Computed values

At the DFT-r2SCAN level, Cd$_2$Mg$_2$SeTe$_3$ [Fmm2] shows a m$_h$* (harmonic average over directions) of 0.401 mₑ. At the PET-OMat-S (machine-learned potential) level, GaAl$_2$Ag$_3$Se$_6$ [P31m] shows an E$_f$ of -0.45 eV/atom. According to HISS+SOC, Li2InBiTe4 [P2/m] (remark: doubtful) has a m$_h$* (harmonic average over directions) of 0.437 mₑ. According to DFT-r2SCAN, Ti2ZnGa [P4/mmm] has an average volume per atom of 15.3 Å³ per atom. At the DFT-r2SCAN level, Nb2Pt3Zn [P4/mmm] shows an average volume per atom of 15.5 Å³ per atom. According to DFT-r2SCAN, Cs2MgH4 [I4/mmm] (+2.4% biaxial strain in the (100) plane) has an elastic strain energy of 2.206 meV/atom and an average in-plane stress (tensile positive) of 0.710 GPa. At the PBEsol+SOC level, B2 RhMn shows a DOS within ~0.2 eV of E$_F$ of 0.794 states/eV per atom, a maximum local spin moment of 3.442 Bohr magnetons and a largest magnitude of the atomic orbital moment μ$_L$ of 0.025 Bohr magnetons. Measurements on RhMn (tetragonal CuAu (L1_0) type, P4/mmm) find an ordered moment of 2.3 μB (for Mn, 77 K, neutron diffraction). According to LAK, RhBaSiGe$_2$ [Fmm2] has a DOS within ~0.4 eV of E$_F$ of 0.413 states/eV per atom. According to DFT-PBEsol, Zr2OS [P63/mmc] has an E$_f$ of -2.06 eV/atom. According to PBEsol+D4, MgKRbH$_4$ [I4mm] (at 15 GPa) (remark: without LO-TO splitting) has a highest Γ-point phonon frequency of 1730 cm-1. At the r2SCAN+D3(BJ) level, MoSTe [Cm] (+1.5% uniaxial strain along [010]) (remark: without LO-TO splitting) shows a highest Γ-point phonon frequency of 411 cm-1. According to PET-MAD-S 1.6 (machine-learned potential), Zn$_3$La$_2$Sc [P4/mmm] (remark: without LO-TO splitting) has a highest Γ-point phonon frequency of 184 cm-1.